DFT results

Calculations on the reaction Ru(CH2CHCH2)2(cod)* → Ru(CH2CHCH2)(CH2CCH2)(cod)* + H* on Ru(0001) (cod: 1,5-cyclooctadiene) with rev-vdW-DF2 (remark: it probably has a faster way to split) yield a C-H bond length in the transition state (breaking bond) of 1.38 Å, an abs(ν_imag) at the TS, rigid slab of 453 1/cm, a q_Bader(ads) at the TS of -0.37 e and a ΔE_ZPE‡ for the forward reaction of -0.29 eV.